According to r²SCAN+rVV10, a Ge atom (in GeH3; bonded to 3 H, and to N of the surface) of reacted GeH4 (split into GeH3 (on N) and H (on Al)) on bare AlN(10-10) (coverage 1.08 per nm²) (remark: other products may be lower) has a smallest bond length d(Ge–H) of 1.52 angstrom, a largest bond length d(Ge–H) of 1.63 angstrom, a r(Ge_ads–N_surf) of 1.85 angstrom and a vertical distance above the highest heavy atom of the adsorbate-free surface of 1.8 angstrom.